- monoclinic In3Ga3N2As4 (Cm, monoclinic), neutral As monovacancy (site 1 of 3), 36-site supercell: DFT-HSE06 calculated electronic gap between occupied and empty levels 0.000 eV